DFT results

* CuSbS in Pmn21: DFT (r2SCAN) density of states within about 0.2 eV of the Fermi level 0.342 states/eV per atom, shear modulus (Hill average) 21.81 GPa, Young's modulus (Hill average) 59.86 GPa, Poisson's ratio (Hill average) 0.372, longitudinal speed of sound in a polycrystal 4.187 km/s, transverse speed of sound in a polycrystal 1.888 km/s
* YScCu2Ga2 in P-3m1, at 9 GPa: vdW-DF-cx density of states within about 0.2 eV of the Fermi level 0.520 states/eV per atom